{"compound": "AgPd4La", "space_group": "No. 216", "method": "PBEsol", "lowest zone-centre optic mode frequency (negative when imaginary) [cm^-1]": 61.26}
{"compound": "C5H6IN3O2", "space_group": "No. 19", "method": "r²SCAN+D3(BJ)", "longest O bond length in the first coordination shell [angstrom]": 1.231}
{"compound": "Fe6InSb", "space_group": "P4/mmm", "method": "PBEsol", "electronic density of states near the Fermi level (within about 0.2 eV) [states/eV per atom]": 0.926, "spin polarization near the Fermi level [%]": -43.47, "largest single-site spin moment (m_max) [μ_B]": 2.324, "MCA energy (positive for easy-axis anisotropy) [meV per atom]": 0.014, "uniaxial magnetocrystalline anisotropy constant K_u (positive for easy axis) [MJ/m³]": 0.167, "atomic orbital magnetic moment (most magnetic element) [μ_B]": 0.066}
{"compound": "ordered Mg0.5Zn0.5S0.875Se0.125", "space_group": "No. 156", "method": "HSE06", "theoretical bandgap [eV]": 3.13}
{"compound": "ordered Hf1.5Zr0.5C", "space_group": "No. 6", "system": "[010] axis strained uniaxially by +2%", "method": "PBEsol", "electronic density of states near the Fermi level (within about 0.2 eV) [states/eV per atom]": 0.543, "E_strained − E_unstrained [meV per atom]": 4.896, "uniaxial stress σ (positive in tension) [GPa]": 4.872}
{"compound": "cubic hafnia", "space_group": "No. 225", "observed": "HfO2 (monoclinic, P21/c): formation enthalpy = -1140 kJ/mol (298 K)", "method": "LDA", "remark": "doubtful: it includes the strain energy of another functional's geometry", "enthalpy of formation [eV/atom]": -3.85}
{"compound": "ZrMg2GeN4", "space_group": "No. 10", "method": "PET-OMat-S (machine-learned potential)", "G_VRH [GPa]": 117.6, "Hill-averaged Young's modulus [GPa]": 288.6, "Poisson's ratio (Hill)": 0.227, "isotropic aggregate V_P [km/s]": 8.045, "v_t (polycrystal) [km/s]": 4.782, "Debye temperature from elastic constants [K]": 712.4}
{"compound": "C12H10Cl2CdN2O4", "space_group": "No. 2", "method": "MACE-MPA-0+D3(BJ) (machine-learned potential)", "remark": "doubtful: it relaxed to a cell whose proportions differ from the given one's by over 8%", "enthalpy of formation [eV/atom]": -0.51}
{"compound": "SnNi4Ag", "space_group": "No. 216", "method": "rMS-RPBEl", "enthalpy of formation [eV/atom]": 0.04}
{"compound": "CrSnO2", "space_group": "P63/mmc", "system": "spins up-down-up-down", "method": "LDA", "net spin moment [μ_B/atom]": 0.00}
{"compound": "AlCu4Ir2", "space_group": "No. 12", "method": "PBEsol", "enthalpy of formation [eV/atom]": -0.16}
{"compound": "GaIn8Si", "space_group": "No. 1", "method": "WC", "electronic density of states near the Fermi level (within about 0.2 eV) [states/eV per atom]": 0.426}
{"compound": "Co2Sn3Pb", "space_group": "Pn-3m", "method": "r2SCAN", "average volume per atom [A^3/atom]": 20.1}
{"compound": "iron(II) selenate", "space_group": "No. 63", "method": "CHGNet 0.3.0 (machine-learned potential)", "remark": "not the ground state; doubtful: it relaxed to a cell whose proportions differ from the given one's by over 8%", "average volume per atom [A^3/atom]": 12.2}
{"compound": "KGeVCl6", "space_group": "No. 5", "system": "↑↑↓↓", "method": "LDA+U", "net spin moment [μ_B/atom]": 0.00}
{"compound": "Mn4C3O", "space_group": "R-3m", "method": "HSE06", "theoretical bandgap [eV]": 0.00}
{"compound": "AgNiTi4", "space_group": "No. 123", "system": "biaxially strained by -2% in the (110) plane", "method": "PET-OMat-S (machine-learned potential)", "E_strained − E_unstrained [meV per atom]": 7.438, "half-trace of the in-plane stress tensor (compression negative) [GPa]": -3.748}
{"compound": "ZnHg4S2Se3", "space_group": "I-4m2", "method": "r2SCAN", "cell parameter a [angstrom]": 4.196, "c-axis lattice parameter [angstrom]": 30.30, "density [g/cm^3]": 7.277, "average nearest-neighbor distance ⟨d_NN⟩ [angstrom]": 2.565}
{"compound": "NiCo3", "space_group": "No. 187", "method": "RPA@PBEsol", "remark": "doubtful: it includes the strain energy of another functional's geometry", "enthalpy of formation [eV/atom]": 0.00}
{"compound": "IrSr2", "space_group": "No. 12", "method": "HSE06", "electronic density of states near the Fermi level (within about 0.2 eV) [states/eV per atom]": 0.450, "G_VRH [GPa]": 14.16, "Hill-averaged Young's modulus [GPa]": 36.11, "ΔE relative to Fm-3m [meV per atom]": -69.05, "Poisson's ratio (Hill)": 0.275, "isotropic aggregate V_P [km/s]": 2.686}
{"compound": "ordered In0.375Ga0.625Se0.625S0.375", "space_group": "No. 156", "system": "at 0.5 GPa", "method": "HSE06+D3", "average volume per atom [A^3/atom]": 25.1}
{"compound": "MoTi2Ge2Si4", "space_group": "No. 21", "system": "biaxially strained by +0.75% in the (100) plane", "method": "r2SCAN", "cell parameter a [angstrom]": 4.744, "lattice parameter b [angstrom]": 8.334, "c-axis lattice parameter [angstrom]": 6.597, "density [g/cm^3]": 5.721, "average nearest-neighbor distance ⟨d_NN⟩ [angstrom]": 2.563, "shortest Ge–neighbor distance in the first coordination shell [angstrom]": 2.601}
{"compound": "CdMnO3", "space_group": "I4/mcm", "method": "HSE06", "remark": "not the ground state", "net spin moment [μ_B/atom]": 0.60}
{"compound": "Y6CP2S3", "space_group": "No. 12", "system": "[100]–[010] shear strain: +3%", "method": "PBEsol", "electronic density of states near the Fermi level (within about 0.4 eV) [states/eV per atom]": 0.248, "E_strained − E_unstrained [meV per atom]": 3.051, "shear stress [GPa]": 1.601}